First-principles data

* Si(110), with one H on each top Si atom, etch step (*Si)(*SiH)2SiBr + HBr(g) → (*SiH)2SiBr2 + *SiH (HBr breaking the Si-Si back bond), 1.25 nm² cell: r2SCAN+rVV10 interatomic distance between the newly bonded Si and Br atoms in the product 2.24 Å, interatomic distance between the newly bonded Si and H atoms in the product 1.50 Å